First-principles data

formula; symmetry; system; method; remark; result
Ga4GeSb2Te; I-4; temperature: 300, mass of: Ge, mass: 127.6; Boltzmann equation in r2SCAN, with Ge's mass set to 127.6; -; "Tr(κph)/3 at T = 300 K from the phonon Boltzmann equation at the r2SCAN level, with one atomic species assigned a different mass 14.55 W m-1 K-1; phonon thermal conductivity κph in the highest-κ direction at 300 K, from the Boltzmann equation with r2SCAN and a modified mass for one element 15.17 W m-1 K-1; smallest principal component of the lattice thermal conductivity tensor at 300 K from the Boltzmann transport equation with r²SCAN and a modified mass for one element 13.32 W m-1 K-1; κL,max/κL,min at 300 K (r²SCAN, BTE, mass of one element modified) 1.14; r2SCAN BTE isotope-pure κph at T = 300 K, averaged over directions, with one element assigned a different mass 14.96 W m-1 K-1; average phonon linewidth-to-frequency ratio at 300 K from the r2SCAN Boltzmann transport equation with the mass of one element modified 0.61 %"
Ba6ZrS8; Fm-3m; temperature: 300, mass of: Ba, mass: 40.1; Boltzmann equation in r2SCAN, with Ba's mass set to 40.1; -; "Tr(κph)/3 at T = 300 K from the phonon Boltzmann equation at the r2SCAN level, with one atomic species assigned a different mass 3.47 W m-1 K-1; phonon thermal conductivity κph in the highest-κ direction at 300 K, from the Boltzmann equation with r2SCAN and a modified mass for one element 3.47 W m-1 K-1; smallest principal component of the lattice thermal conductivity tensor at 300 K from the Boltzmann transport equation with r²SCAN and a modified mass for one element 3.47 W m-1 K-1; κL,max/κL,min at 300 K (r²SCAN, BTE, mass of one element modified) 1.00; r2SCAN BTE isotope-pure κph at T = 300 K, averaged over directions, with one element assigned a different mass 3.49 W m-1 K-1; average phonon linewidth-to-frequency ratio at 300 K from the r2SCAN Boltzmann transport equation with the mass of one element modified 1.50 %"
Sc2SeO6; P212121; temperature: 300, mass of: Sc, mass: 88.9; Boltzmann equation in r2SCAN, with Sc's mass set to 88.9; -; "Tr(κph)/3 at T = 300 K from the phonon Boltzmann equation at the r2SCAN level, with one atomic species assigned a different mass 3.68 W m-1 K-1; phonon thermal conductivity κph in the highest-κ direction at 300 K, from the Boltzmann equation with r2SCAN and a modified mass for one element 4.08 W m-1 K-1; smallest principal component of the lattice thermal conductivity tensor at 300 K from the Boltzmann transport equation with r²SCAN and a modified mass for one element 3.34 W m-1 K-1; κL,max/κL,min at 300 K (r²SCAN, BTE, mass of one element modified) 1.22; r2SCAN BTE isotope-pure κph at T = 300 K, averaged over directions, with one element assigned a different mass 3.69 W m-1 K-1; average phonon linewidth-to-frequency ratio at 300 K from the r2SCAN Boltzmann transport equation with the mass of one element modified 1.82 %"
Zr3SnO8; P2; temperature: 300, mass of: Zr, mass: 47.9; Boltzmann equation in r2SCAN, with Zr's mass set to 47.9; -; "Tr(κph)/3 at T = 300 K from the phonon Boltzmann equation at the r2SCAN level, with one atomic species assigned a different mass 7.92 W m-1 K-1; phonon thermal conductivity κph in the highest-κ direction at 300 K, from the Boltzmann equation with r2SCAN and a modified mass for one element 9.20 W m-1 K-1; smallest principal component of the lattice thermal conductivity tensor at 300 K from the Boltzmann transport equation with r²SCAN and a modified mass for one element 6.07 W m-1 K-1; κL,max/κL,min at 300 K (r²SCAN, BTE, mass of one element modified) 1.52; r2SCAN BTE isotope-pure κph at T = 300 K, averaged over directions, with one element assigned a different mass 7.98 W m-1 K-1; average phonon linewidth-to-frequency ratio at 300 K from the r2SCAN Boltzmann transport equation with the mass of one element modified 1.64 %"
Hf2InN; P63/mmc; temperature: 300, grain: 20, mass of: N, mass: 56.0; Boltzmann equation in r2SCAN, with N's mass set to 56; "without scattering by electrons; metallic, and in good metals electrons carry most of the heat; the lattice part leaves out scattering by electrons, so may be too high"; "Tr(κph)/3 at T = 300 K from the phonon Boltzmann equation at the r2SCAN level, with one atomic species assigned a different mass 13.70 W m-1 K-1; phonon thermal conductivity κph in the highest-κ direction at 300 K, from the Boltzmann equation with r2SCAN and a modified mass for one element 16.21 W m-1 K-1; smallest principal component of the lattice thermal conductivity tensor at 300 K from the Boltzmann transport equation with r²SCAN and a modified mass for one element 8.68 W m-1 K-1; κL,max/κL,min at 300 K (r²SCAN, BTE, mass of one element modified) 1.87; r2SCAN BTE isotope-pure κph at T = 300 K, averaged over directions, with one element assigned a different mass 13.90 W m-1 K-1; r2SCAN phonon thermal conductivity in the a direction at 300 K from Boltzmann transport theory with one element's mass artificially altered 16.21 W m-1 K-1"
La2Sn2O7 pyrochlore; -; temperature: 300, mass of: La, mass: 164.9; Boltzmann equation in r2SCAN, with La's mass set to 164.9; -; "Tr(κph)/3 at T = 300 K from the phonon Boltzmann equation at the r2SCAN level, with one atomic species assigned a different mass 6.77 W m-1 K-1; phonon thermal conductivity κph in the highest-κ direction at 300 K, from the Boltzmann equation with r2SCAN and a modified mass for one element 6.77 W m-1 K-1; smallest principal component of the lattice thermal conductivity tensor at 300 K from the Boltzmann transport equation with r²SCAN and a modified mass for one element 6.77 W m-1 K-1; κL,max/κL,min at 300 K (r²SCAN, BTE, mass of one element modified) 1.00; r2SCAN BTE isotope-pure κph at T = 300 K, averaged over directions, with one element assigned a different mass 6.80 W m-1 K-1; average phonon linewidth-to-frequency ratio at 300 K from the r2SCAN Boltzmann transport equation with the mass of one element modified 2.10 %"
Gd6WO12; R-3; temperature: 300, mass of: W, mass: 127.6; Boltzmann equation in r2SCAN, with W's mass set to 127.6; without scattering by spins; "Tr(κph)/3 at T = 300 K from the phonon Boltzmann equation at the r2SCAN level, with one atomic species assigned a different mass 3.95 W m-1 K-1; phonon thermal conductivity κph in the highest-κ direction at 300 K, from the Boltzmann equation with r2SCAN and a modified mass for one element 4.68 W m-1 K-1; smallest principal component of the lattice thermal conductivity tensor at 300 K from the Boltzmann transport equation with r²SCAN and a modified mass for one element 3.59 W m-1 K-1; κL,max/κL,min at 300 K (r²SCAN, BTE, mass of one element modified) 1.30; r2SCAN BTE isotope-pure κph at T = 300 K, averaged over directions, with one element assigned a different mass 3.97 W m-1 K-1; r2SCAN phonon thermal conductivity in the a direction at 300 K from Boltzmann transport theory with one element's mass artificially altered 3.59 W m-1 K-1"
Mg2ZnTe3; Cc; temperature: 300, mass of: Zn, mass: 200.6; Boltzmann equation in r2SCAN+rVV10, with Zn's mass set to 200.6; -; "Tr(κph)/3 at T = 300 K from the phonon Boltzmann equation at the r2SCAN level, with one atomic species assigned a different mass 4.19 W m-1 K-1; phonon thermal conductivity κph in the highest-κ direction at 300 K, from the Boltzmann equation with r2SCAN and a modified mass for one element 4.60 W m-1 K-1; smallest principal component of the lattice thermal conductivity tensor at 300 K from the Boltzmann transport equation with r²SCAN and a modified mass for one element 3.77 W m-1 K-1; κL,max/κL,min at 300 K (r²SCAN, BTE, mass of one element modified) 1.22; r2SCAN BTE isotope-pure κph at T = 300 K, averaged over directions, with one element assigned a different mass 4.33 W m-1 K-1; average phonon linewidth-to-frequency ratio at 300 K from the r2SCAN Boltzmann transport equation with the mass of one element modified 1.05 %"
OsSn; P213; temperature: 300, mass of: Os, mass: 101.1; Boltzmann equation in r2SCAN, with Os's mass set to 101.1; -; "Tr(κph)/3 at T = 300 K from the phonon Boltzmann equation at the r2SCAN level, with one atomic species assigned a different mass 4.43 W m-1 K-1; phonon thermal conductivity κph in the highest-κ direction at 300 K, from the Boltzmann equation with r2SCAN and a modified mass for one element 4.43 W m-1 K-1; smallest principal component of the lattice thermal conductivity tensor at 300 K from the Boltzmann transport equation with r²SCAN and a modified mass for one element 4.43 W m-1 K-1; κL,max/κL,min at 300 K (r²SCAN, BTE, mass of one element modified) 1.00; r2SCAN BTE isotope-pure κph at T = 300 K, averaged over directions, with one element assigned a different mass 4.48 W m-1 K-1; average phonon linewidth-to-frequency ratio at 300 K from the r2SCAN Boltzmann transport equation with the mass of one element modified 1.20 %"
Mg2HgTe3; Imm2; temperature: 300, mass of: Hg, mass: 112.4; Boltzmann equation in r2SCAN, with Hg's mass set to 112.4; -; "Tr(κph)/3 at T = 300 K from the phonon Boltzmann equation at the r2SCAN level, with one atomic species assigned a different mass 2.43 W m-1 K-1; phonon thermal conductivity κph in the highest-κ direction at 300 K, from the Boltzmann equation with r2SCAN and a modified mass for one element 2.85 W m-1 K-1; smallest principal component of the lattice thermal conductivity tensor at 300 K from the Boltzmann transport equation with r²SCAN and a modified mass for one element 2.13 W m-1 K-1; κL,max/κL,min at 300 K (r²SCAN, BTE, mass of one element modified) 1.34; r2SCAN BTE isotope-pure κph at T = 300 K, averaged over directions, with one element assigned a different mass 2.46 W m-1 K-1; average phonon linewidth-to-frequency ratio at 300 K from the r2SCAN Boltzmann transport equation with the mass of one element modified 2.37 %"
Mg2ZnO3; Immm; temperature: 300, mass of: Zn, mass: 24.3; Boltzmann equation in r2SCAN, with Zn's mass set to 24.3; -; "Tr(κph)/3 at T = 300 K from the phonon Boltzmann equation at the r2SCAN level, with one atomic species assigned a different mass 29.51 W m-1 K-1; phonon thermal conductivity κph in the highest-κ direction at 300 K, from the Boltzmann equation with r2SCAN and a modified mass for one element 32.34 W m-1 K-1; smallest principal component of the lattice thermal conductivity tensor at 300 K from the Boltzmann transport equation with r²SCAN and a modified mass for one element 27.25 W m-1 K-1; κL,max/κL,min at 300 K (r²SCAN, BTE, mass of one element modified) 1.19; r2SCAN BTE isotope-pure κph at T = 300 K, averaged over directions, with one element assigned a different mass 30.88 W m-1 K-1; average phonon linewidth-to-frequency ratio at 300 K from the r2SCAN Boltzmann transport equation with the mass of one element modified 1.25 %"
Sr2PCl; R-3m; temperature: 300, mass of: Cl, mass: 79.9; Boltzmann equation in r2SCAN+rVV10, with Cl's mass set to 79.9; -; "Tr(κph)/3 at T = 300 K from the phonon Boltzmann equation at the r2SCAN level, with one atomic species assigned a different mass 1.88 W m-1 K-1; phonon thermal conductivity κph in the highest-κ direction at 300 K, from the Boltzmann equation with r2SCAN and a modified mass for one element 2.09 W m-1 K-1; smallest principal component of the lattice thermal conductivity tensor at 300 K from the Boltzmann transport equation with r²SCAN and a modified mass for one element 1.46 W m-1 K-1; κL,max/κL,min at 300 K (r²SCAN, BTE, mass of one element modified) 1.43; r2SCAN BTE isotope-pure κph at T = 300 K, averaged over directions, with one element assigned a different mass 1.90 W m-1 K-1; average phonon linewidth-to-frequency ratio at 300 K from the r2SCAN Boltzmann transport equation with the mass of one element modified 2.46 %"